Calculated properties

Formula  Symmetry  System  Functional  Result
monoclinic Hf₃ZrO  Cm  (20-1) surface plane  DFT (r2SCAN)  surface energy 2.08 J/m^2
rhombohedral Y₄Bi₃S  R-3m  -  r2SCAN+rVV10  elastic shear modulus 41 GPa; E-modulus 102 GPa
tetragonal PbHf₂₄Si₇O₆₄  P-42m  -  DFT (r2SCAN)  formation energy per atom -3.52 eV/atom
tetragonal La₄₇NbAl₁₆  I4/mmm  -  DFT (PBEsol)  compression modulus 45 GPa
orthorhombic PbNiO₂  Imma  -  DFT (r2SCAN)  ρ 9.31 g/cm³; E_hull (compound itself excluded from the hull) 119 meV per atom; atomisation energy per atom 4.38 eV/atom
rhombohedral V₁₆Mo₁₆O₈₇Se  R3m  -  r2SCAN+rVV10  ρ 3.77 g/cm³; E_hull (compound itself excluded from the hull) 117 meV per atom; atomisation energy per atom 5.70 eV/atom
rhombohedral Ta₇Nb₆Te₂₆  R-3c  -  r2SCAN+D4  ρ 7.58 g/cm³; DOS at E_F 0.287 per eV per atom
Ca2Hg5Cd5O10(OH)2Cl2  P21/m  (001) surface  HSE06, as a correction to r2SCAN+rVV10  ionisation energy calculated with HSE06 7.37 eV; depth of the HSE06 conduction band edge below the vacuum level at the most stable surface 4.53 eV
orthorhombic FePtB  Cmcm  spin polarization neglected  DFT (r2SCAN)  computed electronic band gap 0.00 eV
triclinic GdGe₃₉SbTe₈Se₃₁  P1  -  DFT (r2SCAN)  V/N 25.9 Å³/atom
Y3NiSn2  Pnma  -  DFT (r2SCAN)  elastic shear modulus 37 GPa; E-modulus 95 GPa
WAlC2  P63/mmc  -  DFT (r2SCAN)  net magnetic moment μ 0.00 Bohr magnetons per atom
monoclinic LiVO₂(OH)₂  P2₁  -  G0W0@r2SCAN  minimum direct band gap E_g (G0W0 on r2SCAN) 6.77 eV; E_g,dir − E_g (G0W0 on r2SCAN) 0.02 eV
monoclinic TlLaW₂O₈  P2  -  DFT (r2SCAN)  net magnetic moment μ 0.00 Bohr magnetons per atom
tetragonal Mg₃₁Zn₈RuO₄₀  P4/mmm  -  DFT (r2SCAN)  formation energy per atom -2.62 eV/atom
KAsTeO6  Imma  -  DFT (r2SCAN)  net magnetic moment μ 0.00 Bohr magnetons per atom
cubic Sc₆Nb₂₁C₂₆  Fm-3m  hydrogen interstitial defect (Hᵢ)  DFT (LDA)  binding energy of a single interstitial H atom 1.29 eV; volume change on inserting one H atom 0.0 Å3; net spin moment change of the simulation cell after inserting one hydrogen atom 0.00 Bohr magnetons
orthorhombic Be₃TeSe₂  Cmc2₁  face: (0 1 0)  a search for surface states (r2SCAN+rVV10)  computed energy gap at the crystal face 2.90 eV
trigonal SrIr₂O₆  P-31m  -  DFT (r2SCAN)  V/N 14.1 Å³/atom
orthorhombic HfZrNi₂  Pmma  -  DFT (r2SCAN)  elastic shear modulus 40 GPa; E-modulus 110 GPa
triclinic V₁₇S₃₂  P-1  -  DFT (r2SCAN)  V/N 18.2 Å³/atom
BiSb3O4(AsO4)4  P1  -  r2SCAN+D4  ρ 4.93 g/cm³; E_hull (compound itself excluded from the hull) 60 meV per atom
tetragonal Li₂MgZnP₂  I-42d  -  DD-r2SCANH with spin-orbit coupling  offset of the lowest direct gap above the band gap computed with DD-r²SCANH 0.00 eV
1T-SnSe2  P-3m1  neutral Se vacancy, Se-rich  r2SCAN+rVV10  energy of formation 1.82 eV